Computed values

LaZrCo₂Si₂ (lanthanum zirconium cobalt silicide) (P3̄m1), (0001) in-plane biaxial strain of -3%, no out-of-plane cell relaxation by OFR2 → average DOS within approximately ±0.2 eV of the Fermi level 0.838 states/eV per atom